tetragonal LaAg₂Cd₈In (space group No. 141), slab: large; RPBE (remark: relaxed again to a volume 9% larger than its try's); DFT-RPBE adsorption energy E_ads of H 0.25 eV; DFT-RPBE CO adsorption energy -0.54 eV; RPBE adsorption energy of H relative to that of CO 0.79 eV
triclinic Tl₃In(SO₄)₄F₄ (space group No. 2); r²SCAN+rVV10; electron effective mass for density of states calculations 0.82 m0; m*_DOS,h 5.55 m0; minimum energy separation to the next conduction band for states near the CBM 0.66 eV; effective electron mass mn* in the direction of lowest mass 0.72 m0; largest principal value of the conduction-band effective mass tensor 1.06 m0; splitting between the spin-up and spin-down conduction band minima 0.00 eV
tetragonal Mg₄SbTe₂I (space group No. 121); hybrid DFT (HSE06); calculated band gap 2.48 eV
tetragonal lanthanum orthovanadate (space group No. 88); r²SCAN+U; volumetric mass density 5.22 g/cm³; ΔE vs. competing phases 17 meV/atom
Zn19Ge(CN2)20 (space group P1); DFT (r2SCAN); shear elastic modulus 22 GPa; Young modulus 61 GPa
cubic Ca₃Ni₂₀Ge₆ (space group No. 225); DFT (r2SCAN); calculated band gap 0.00 eV
orthorhombic TaBC (space group No. 63); DFT (r2SCAN); volumetric mass density 12.06 g/cm³; ΔE vs. competing phases 261 meV/atom; E_coh 7.60 eV per atom; density of states at the Fermi level 0.19 per eV per atom
trigonal NiAl₂GeO₆ (space group No. 164), (101̄0) slab; r²SCAN+U; E_surf 1.31 J/m²
monoclinic Na₂₆Li₂Mg₂₄RhBi₂₅ (space group No. 3); DFT (r2SCAN); K0 26 GPa
hexagonal MoBeB (space group No. 194); DFT-LDA; magnetic moment per atom 0.00 Bohr magnetons per atom
tetragonal gadolinium hydride oxide (space group No. 129); DFT (r2SCAN); cell volume per atom 13.8 Å³/atom
monoclinic RbLiBa₂Th₄CO₃F₁₂ (space group No. 12); r²SCAN+rVV10; magnetic moment per atom 0.00 Bohr magnetons per atom